Computed values

Pd8ON15 (P1), distant dopant pair; r2SCAN (remark: doubtful); interaction energy of the pair (negative for attraction): -0.061 eV